First-principles data

Within HSE06@PBE, a (11$\bar{2}$0)-oriented trigonal LiNbO$_3$ surface (slab thickness = 7.8 Å) is found to have a valence band maximum below the vacuum level of 8.34 eV.
Within PBEsol, a (100)-oriented ordered PbSe$_{0.6}$Te$_{0.4}$ surface (C2/m, monoclinic) (slab thickness = 19.1 Å) is found to have a valence band maximum below the vacuum level of 4.72 eV.